DFT results

[PBE+D3(BJ)] monoclinic SnSSe (space group No. 8), (001) biaxial strain, ε = +1.6%: lattice parameter a = 13.21 Å, lattice parameter b = 7.626 Å, length of lattice vector c = 5.817 Å, crystal density = 5.209 g/cm³, mean distance to the closest neighbouring atom = 2.653 Å, smallest first-neighbour distance of sulfur = 2.610 Å